Computed values

At the r²SCAN level, the (001) surface of CrBr2 [P42/mnm] (3.7 Å film) shows an electron affinity of 5.00 eV.

At the PBEsol level, CaZnAsH [#166] shows a formation energy of -0.69 eV per atom.

According to HSE06, nitrogen replacing phosphorus (NP) in CsPO2H2 [#62] (substituted fraction x = 1/8) has a substitution energy of 5.03 eV.

According to r²SCAN, tin replacing bismuth (SnBi) in PtPb3Bi [#136] (substituted fraction x = 1/8) has a density of states within about 0.4 eV of the Fermi level of 0.406 states/eV per atom.

At the PBEsol level, arsenic replacing nitrogen (AsN) (site 3 of 3) in Mg2GaPN4 [#31] (substituted fraction x = 1/16) shows a substitution energy of 2.75 eV.

According to optB86b-vdW, Pt3Ni2CuAl6 [#65] has a density of states within about 0.4 eV of the Fermi level of 0.352 states/eV per atom.

According to HSE06, an isolated sheet of Sc2Sb2STe5 (remark: doubtful) has an electron affinity of 4.09 eV.

According to HSE06, a (010) slab of SrCa5S6 [#12] (18.1 Å thick layer) has a calculated smallest direct gap of 2.991 eV.

At the HSE06 level, bismuth replacing tellurium (BiTe) (site 2 of 3) in Cd4HgSe2Te3 [#8] (substituted fraction x = 1/9) (remark: doubtful) shows a net spin moment of the cell of 0.000 μB and a largest spin moment on one atom of 0.000 μB.

According to PBEsol, antimony replacing zinc (SbZn) in MgZnS2 [#115] (substituted fraction x = 1/8) has a net spin moment of the cell of 1 μB and a largest spin moment on one atom of 0.267 μB.

At the HSE06 level, a (11-20) slab of Cd4ZnSeTe4 [#160] (8.9 Å thick layer) shows an ionization energy of 5.87 eV.

At the MS-PBEl level, CsRbLi2Cd2Te4 [#21] shows an energy of mixing from CsLiCdTe2 and RbLiCdTe2 in the I-4m2 structure of 1.562 meV/atom.